Computed values

When the (10-10) facet of Fe5Si (space group No. 164) (6.8 Å film) is calculated with r2SCAN (remark: doubtful: it includes the strain energy of another functional's geometry), the surface energy is 2.52 J/m².
We ran PET-OMat-S (machine-learned potential) on the (10-10) facet of Zr6CuTe2 (space group No. 189) (6.6 Å film) and found that its surface energy is 1.07 J/m².
We ran r2SCAN on the (11-20) facet of YNi4ZnSn2 (space group No. 166) (8.4 Å film) and found that its surface energy is 1.36 J/m².
We ran PBEsol on the (100) surface of AgCd2GaS4 (space group I-42m) (11.5 Å film) and found that its surface energy is 0.67 J/m².